Formula	Space group	Method	Result
tetragonal TiCoNiGe	I-4m2	DFT-r2SCAN	net magnetic moment μ 0.31 μB per atom
orthorhombic Cr13Mn3	Amm2	DFT-r2SCAN	average Bader charge of Cr 0.02 e; average Bader charge of Mn -0.10 e
triclinic C12H32Se2Si4	P-1	r2SCAN+rVV10	3p orbital population per Si atom (occupied states) 2.2; 2p orbital population per C atom (occupied states) 3.6; C 2p-band center vs. VBM (occupied states) -4.90 eV; 1s orbital population per H atom (occupied states) 0.6; H 1s-band center vs. VBM (occupied states) -5.37 eV; 4p orbital population per Se atom (occupied states) 4.1
tetragonal Sc2PtIn	P4/mmm	DFT-r2SCAN	5p orbital population per In atom (occupied states) 2.5; normalized first moment of the occupied In 5p projected density of states about E_F -2.64 eV
rhombohedral AuRhSe2	R-3m	DFT-r2SCAN	cell volume per atom 22.0 Å³ per atom
tetragonal Ba2Ag3ZnSn4	P-4m2	DFT-r2SCAN	elastic constant C11 80.1 GPa; elastic constant C12 34.0 GPa; elastic constant C13 44.2 GPa; elastic constant C33 82.0 GPa; elastic constant C44 19.2 GPa; elastic constant C66 24.1 GPa
tetragonal Nb2RhIr	P4/mmm	DFT-r2SCAN	calculated energy gap including spin-orbit interaction 0.00 eV
monoclinic NaCoRuCl6	C2	r2SCAN+U shifted to the HSE06 gap	RI (long-wavelength limit) 1.93; high-frequency relative permittivity 3.74; optical constant n at 589 nm 2.15; optical anisotropy Δn in the long-wavelength limit 0.112; birefringence Δn at 589 nm 0.275; E_onset (direct absorption, α = 1/μm) 2.08 eV
monoclinic Rb4P2S6·6H2O	P21/c	r2SCAN shifted to the HSE06 gap	E_onset (direct absorption, α = 1/μm) 4.71 eV; calculated absorption onset energy minus bandgap 0.15 eV; E_onset (direct absorption, α = 10/μm) 4.95 eV; direct optical absorption coefficient α at λ = 589 nm 0.00 per μm; maximum theoretical PV efficiency for a 0.5-micrometer-thick absorber (direct absorption only) 0.0 %
tetragonal CaTiIr2Ge	I-4m2	DFT-r2SCAN	Ca-3d N(E_F) per eV per Ca atom 0.46; Ti-3d N(E_F) per eV per Ti atom 0.87; Ir-5d N(E_F) per eV per Ir atom 0.38; Ge-4s N(E_F) per eV per Ge atom 0.053; Ge-4p N(E_F) per eV per Ge atom 0.50
C26H34N2O4	P1	r2SCAN+rVV10	2p orbital population per N atom (occupied states) 3.1; N 2p-band center vs. VBM (occupied states) -5.06 eV
tetragonal Ba2Zr2O5	P4/mmm	DFT-r2SCAN	ρλ along the worst axis 262 ×10⁻¹⁶ Ω m²
monoclinic GaTeSe2	Pm	r2SCAN+rVV10	elastic constant C44 12.5 GPa; elastic constant C55 14.9 GPa; elastic constant C66 7.0 GPa; elastic constant C15 3.8 GPa; elastic constant C25 2.7 GPa; elastic constant C35 2.2 GPa
CdGa2Se3S	P1	r2SCAN+rVV10	cell volume per atom 24.7 Å³ per atom
Y4TiO4Se4	C2/m	DFT-r2SCAN	4p orbital population per Se atom (occupied states) 4.7; Se 4p-band center vs. VBM (occupied states) -1.84 eV
orthorhombic ordered CsBr0.25Cl0.75	Cmmm	DFT-r2SCAN	r2SCAN band gap without spin-orbit coupling 5.28 eV
LiAgInF5	C2/c	DFT-HSE06	calculated min. direct gap 4.10 eV; calculated energy gap including spin-orbit interaction 4.00 eV
monoclinic UTiCl6	C2/m	DFT-HSE06	calculated min. direct gap 0.96 eV
hexagonal BaAlSi	P63/mmc	DFT-r2SCAN	ρλ along the worst axis 49.8 ×10⁻¹⁶ Ω m²
orthorhombic CuCoTiS4	Imma	DFT-r2SCAN	bulk modulus K 108 GPa
monoclinic Hf2TiNi4As4	Pm	DFT-r2SCAN	density of states at the Fermi level with spin-orbit coupling 0.22 per eV per atom
orthorhombic LiSr2La2RuO8	Imm2	DFT-r2SCAN	cell volume per atom 13.5 Å³ per atom
rhombohedral SrAgF6	R-3m	DFT-r2SCAN	small-sphere absorption in water over the 400–700 nm range 11 μm²/μm³; small-sphere absorption in water over the 700–1350 nm range 6.3 μm²/μm³
monoclinic Ba2PuTaO6	C2/m	r2SCAN shifted to the HSE06 gap	RI (long-wavelength limit) 2.13; high-frequency relative permittivity 4.53; optical constant n at 589 nm 2.25; optical anisotropy Δn in the long-wavelength limit 0.071; birefringence Δn at 589 nm 0.123; E_onset (direct absorption, α = 1/μm) 2.66 eV